Calculated properties

* anatase titanium(IV) oxide, Bi_Ti, net spin 1 μB at charge 0 and 0 μB at charge -1: r²SCAN (remark: one charge is never the lowest (negative U); the host also self-traps holes; such barriers missed their lab check, and real ones can be far lower) Marcus barrier height for hole trapping at the defect with charge -1 0.27 eV
* beta-trisilicon tetranitride, C_Si–V_N complex, on the N site with 3 Si neighbours at a mean 1.74 Å, net spin 1 μB at charge 0 and 0 μB at charge -1, in a metastable form at charge 0: DD-r2SCAN (remark: such barriers missed their lab check, and real ones can be far lower) Marcus barrier height for hole trapping at the defect with charge -1 2.04 eV
* hexagonal lanthanum sesquioxide, C_La, net spin 1 μB at charge -4 and 0 μB at charge -5: r²SCAN (remark: the same atoms are lower as another defect; an unsure charge correction; the host also self-traps holes; such barriers missed their lab check, and real ones can be far lower) Marcus barrier height for hole trapping at the defect with charge -5 2.04 eV
* baddeleyite-type hafnium(IV) oxide, C_O–Sn_Hf complex, on the O site with 4 Hf neighbours at a mean 2.20 Å, net spin 2 μB at charge 0 and 1 μB at charge -1, in a metastable form at charge 0: HISS (remark: one charge is never the lowest (negative U); such barriers missed their lab check, and real ones can be far lower) Marcus-theory energy barrier to electron capture, initial charge 0 1.12 eV